First-principles data

Task: estimate the DFT-PBEsol result for rhombohedral Co2Ag2Cu3 (space group R3m, #160) (at a pressure of 6 GPa).
Answer: electronic density of states near the Fermi level (within about 0.2 eV) 0.769 states/eV per atom, spin polarization around the Fermi energy -59.88 % and maximum local spin moment 1.609 μ_B

Task: estimate the DFT-PBEsol result for trigonal ordered Ba0.5Ca0.5AgAs (space group P-3m1, #164) (+1.5% [11-20] uniaxial strain).
Answer: strain energy Es 1.605 meV per atom and longitudinal stress in uniaxial tension (+) or compression (−) 1.512 GPa

Q: What does r²SCAN+D3(BJ) give for MgSc2SnO6 (space group P-3m1) (remark: doubtful)?
A: The hole effective mass mh* harmonically averaged over directions is 1.897 m_e.

Task: estimate the SCAN result for tetragonal TaNi2Al5 (space group I4/mmm, #139) (at a pressure of 6 GPa).
Answer: electronic density of states near the Fermi level (within about 0.2 eV) 0.271 states/eV per atom

Task: estimate the DFT-PBEsol result for orthorhombic Hf2TiCrN4 (space group Pmm2, #25) (biaxial ε∥ = +0.8%, (100) plane).
Answer: V/N 10.4 A^3/atom

Q: What does DFT-PBEsol give for tetragonal Rb2MgGeS4 (space group I-42m, #121)?
A: The Debye temperature (elastic) is 235.1 K.

Task: estimate the DFT (LDA) result for trigonal KNiGaF6 (space group P312, #149) (120-degree spiral spin configuration).
Answer: maximum local spin moment 1.622 μ_B and energy relative to the FM-initialized state -0.856 meV per Ni atom

Task: estimate the hybrid DFT (HSE06) result for tetragonal WAlO4 (space group P-42_1m, #113).
Answer: calculated VBM–CBM gap 0.00 eV